Computed values

PET-OMat-S (machine-learned potential) gives CaPdIn5 (space group P4/mmm) an elastic constant C44 of 22.24 GPa, a Poisson's ratio (Hill average) of 0.291, a longitudinal speed of sound in a polycrystal of 3.334 km/s, a transverse speed of sound in a polycrystal of 1.809 km/s and an elastic Debye temperature of 206.4 K.

SevenNet-0 (machine-learned potential) gives Cd6Te5Se (space group P31m) an elastic constant C44 of 9.10 GPa, a highest zone-centre vibration of the computed cell of 154.0 cm⁻¹, a Poisson's ratio (Hill average) of 0.372, a longitudinal speed of sound in a polycrystal of 3.018 km/s, a transverse speed of sound in a polycrystal of 1.362 km/s and an elastic Debye temperature of 139.4 K.